Computed values

When KCo₂Te₂ (Cmmm, orthorhombic) (double counting: fixed, bands: r2scan, kelvin: 600, wavelength: 5000) is calculated with r2SCAN+DMFT at 600 K with no U on the anions and a fixed double counting (remark: as a metal, which may be false), the reflectance at a wavelength of 5000 nm from dynamical mean-field theory is 78 %, the DMFT absorption coefficient at 5000 nm is 18.0 per μm, the ratio of DMFT to DFT optical spectral weight up to 0.5 eV is 89 %, the DMFT solar absorptance of a flat surface is 66 % and the T_vis of a 10 nm metal film from DMFT is 66 %.